Calculated properties

Crystal	Symmetry	Case	Functional	Remark	Result
CuAg2NbS3Te	Cc	-	PET-MAD-S 1.6 (machine-learned potential)	-	shear modulus (VRH average) 11.97 GPa; VRH-averaged elastic modulus E 31.01 GPa; highest Γ-point phonon frequency of the simulation cell 410.8 cm-1; total energy with respect to the Cm configuration with 67% unlike-atom pairs 13.10 meV atom⁻¹; ν_VRH 0.295; vL (polycrystal) 2.960 km/s
CdMoF6	R-3	-	PBEsol	-	D_calc 4.345 g/cc; mean distance to the closest neighbouring atom 1.988 Å; a-axis length 5.387 Å; lattice constant c 14.71 Å; ⟨d⟩ from the Cd site to its 6 NNs 2.225 Å
In₅P₂As₂Sb	C2	-	GAM	-	cell volume per atom 30.3 Å^3/atom
GaAsO₃	R3m	-	PBEsol	-	E_form -1.54 eV atom⁻¹
GaCu₂Ca	R3̄m	-	HSE06	without LO-TO splitting	top zone-centre optical mode 222 cm-1
Cs₄F₃Br	Pmmm	-	SevenNet-l3i5 (machine-learned potential)	-	cell volume per atom 35.1 Å^3/atom
RhRb₅TeO₂	P4/mmm	-	SevenNet-l3i5+D3(BJ) (machine-learned potential)	without LO-TO splitting	top zone-centre optical mode 612 cm-1
Rh₂CoSe₄	C2/m	applied [001]–[010] shear of +5.4%	HSE06	-	net magnetic moment μ 0.16 μB/atom
Sc₂Mg₂O₅	P6₃/mmc	-	SevenNet-l3i5 (machine-learned potential)	-	E_form -3.06 eV atom⁻¹
La₂Cs₂TeSe₃	P3m1	-	r²SCAN	-	hole conductivity effective mass (directional harmonic mean) 0.784 m_e
C₅H₃Cl₂HgI₂Bi	C2/c	-	r2SCAN+D3(BJ)	-	D_calc 4.295 g/cc; mean distance to the closest neighbouring atom 1.629 Å; a-axis length 31.81 Å; b-axis length 4.294 Å; lattice constant c 20.35 Å; lattice parameter β (conventional cell) 117.5 degrees
Fe₂Hf	Fd3̄m	tetrahedral magnetic structure	HSE06	-	largest atomic spin magnetic moment 2.599 μB